HSE06 predicts that Ti7Rh in Immm has a density of states N(E) averaged over approximately E_F ± 0.2 eV of 0.824 states/eV per atom. HSE06 predicts that the (10-10) face of Hf3Ti3GeSi2 in P-62m, #189 (film thickness 6.0 Å) has a density of states N(E) averaged over approximately E_F ± 0.2 eV of 0.825 states/eV per atom. r2SCAN+SOC gives the (110) face of HgSb2 in I41/amd, #141 (film thickness 6.2 Å) (remark: doubtful) a density of states N(E) averaged over approximately E_F ± 0.2 eV of 0.641 states/eV per atom. r2SCAN+rVV10 gives the (10-10) face of SnGe3 in R-3, #148 (film thickness 9.0 Å) (remark: doubtful) a density of states N(E) averaged over approximately E_F ± 0.2 eV of 0.277 states/eV per atom. HSE06 predicts that the (001) face of Ta2Ru in I4/mmm, #139 (film thickness 14.5 Å) has a density of states N(E) averaged over approximately E_F ± 0.2 eV of 0.918 states/eV per atom. PBEsol predicts that a (010) film of LaCo2Zn5 (about 7 Å thick (on the ordered crystal's own axes), with Cd for the outermost Zn) has a density of states N(E) averaged over approximately E_F ± 0.2 eV of 0.631 states/eV per atom. HSE06 gives the (100) face of MgZrRh in P4/nmm, #129 (film thickness 9.7 Å) a density of states N(E) averaged over approximately E_F ± 0.2 eV of 0.435 states/eV per atom. HSE06 gives BaGa4 in I4/mmm, #139 a density of states N(E) averaged over approximately E_F ± 0.2 eV of 0.218 states/eV per atom. r2SCAN predicts that the (010) surface of Pt7Cu5 in C2/m (12.1 Å film) has a density of states N(E) averaged over approximately E_F ± 0.2 eV of 1.036 states/eV per atom. HSE06 predicts that the (010) surface of V4Cr3 in Cm (5.8 Å film) has a density of states N(E) averaged over approximately E_F ± 0.2 eV of 0.828 states/eV per atom. r2SCAN+SOC predicts that the (110) face of Nb3Rh in Fm-3m, #225 (film thickness 4.5 Å) has a density of states N(E) averaged over approximately E_F ± 0.2 eV of 0.828 states/eV per atom. PBEsol gives the (11-20) face of La2Au6Al in P-3m1, #164 (film thickness 9.4 Å) a density of states N(E) averaged over approximately E_F ± 0.2 eV of 0.432 states/eV per atom. r2SCAN+SOC gives TaMoN in R3m, #160 a density of states N(E) averaged over approximately E_F ± 0.2 eV of 0.589 states/eV per atom and a mean Fermi velocity ⟨v_F⟩ of 3.623 10⁵ m/s. LDA gives the (101) face of Sc4ZrAg in P4/mmm, #123 (film thickness 9.3 Å) a density of states N(E) averaged over approximately E_F ± 0.2 eV of 1.560 states/eV per atom. HSE06 predicts that the (110) face of Y5Pd4Ga in P4/mmm, #123 (film thickness 7.4 Å) has a density of states N(E) averaged over approximately E_F ± 0.2 eV of 0.568 states/eV per atom. HSE06 predicts that the (010) face of Ti2IrSi2 in C2/m, #12 (film thickness 5.8 Å) has a density of states N(E) averaged over approximately E_F ± 0.2 eV of 0.666 states/eV per atom. LDA predicts that the (100) surface of SrPdP in I41md (10.5 Å film) has a density of states N(E) averaged over approximately E_F ± 0.2 eV of 0.513 states/eV per atom. PBEsol predicts that damiaoite (PtIn2) has a density of states N(E) averaged over approximately E_F ± 0.2 eV of 0.377 states/eV per atom and a mean Fermi velocity ⟨v_F⟩ of 11.43 10⁵ m/s. HSE06 predicts that the (001) face of Nb6Mn5Ru in Immm, #71 (film thickness 12.9 Å) has a density of states N(E) averaged over approximately E_F ± 0.2 eV of 0.398 states/eV per atom. HSE06 gives the (101) surface of Y5Pd4In in P4/mmm (13.7 Å film) a density of states N(E) averaged over approximately E_F ± 0.2 eV of 0.434 states/eV per atom. LDA gives the (100) face of Y3GeTe2 in Immm, #71 (film thickness 6.3 Å) a density of states N(E) averaged over approximately E_F ± 0.2 eV of 0.780 states/eV per atom. PBEsol predicts that the (11-20) face of NiAu2Sb6 in P-31m, #162 (film thickness 10.2 Å) has a density of states N(E) averaged over approximately E_F ± 0.2 eV of 0.475 states/eV per atom. r2SCAN predicts that the (10-10) face of Y3IrAg2 in P-3m1, #164 (film thickness 8.6 Å) has a density of states N(E) averaged over approximately E_F ± 0.2 eV of 0.691 states/eV per atom. r2SCAN predicts that a (010) surface slab of Ca3YZr2N6 (approximately 10 Å in thickness, {11-20}-oriented in the parent hexagonal frame, cadmium in place of the outermost calcium) has a density of states N(E) averaged over approximately E_F ± 0.2 eV of 0.655 states/eV per atom. HISS gives the (0001) face of Ir2In3 in P-3m1, #164 (film thickness 5.5 Å) (remark: doubtful) a density of states N(E) averaged over approximately E_F ± 0.2 eV of 0.436 states/eV per atom. HSE06 gives the (0001) face of EuHg3 in P63/mmc, #194 (film thickness 5.0 Å) (remark: not the ground state) a density of states N(E) averaged over approximately E_F ± 0.2 eV of 0.608 states/eV per atom and a largest local magnetic moment (spin contribution) of 7.031 μ_B. PBEsol predicts that the (110) face of Ge3Se4 in C2/m, #12 (film thickness 10.7 Å) has a density of states N(E) averaged over approximately E_F ± 0.2 eV of 0.227 states/eV per atom. HSE06 gives Zr2Zn3 in P4/mbm, #127 a density of states N(E) averaged over approximately E_F ± 0.2 eV of 0.236 states/eV per atom. HSE06 predicts that the (11-20) surface of RuAgCu2 in P3m1 (8.0 Å film) has a density of states N(E) averaged over approximately E_F ± 0.2 eV of 0.340 states/eV per atom and a spin polarization near E_F of -16.38 %. r2SCAN gives the (100) face of Ba6Au2Al in Fmmm, #69 (film thickness 5.7 Å) a density of states N(E) averaged over approximately E_F ± 0.2 eV of 1.069 states/eV per atom. r2SCAN predicts that the (10-10) face of CaCu2Al in P63/mmc, #194 (film thickness 3.6 Å) has a density of states N(E) averaged over approximately E_F ± 0.2 eV of 0.484 states/eV per atom. r2SCAN gives the (11-20) face of La6RhCo in R-3, #148 (film thickness 10.1 Å) a density of states N(E) averaged over approximately E_F ± 0.2 eV of 1.150 states/eV per atom.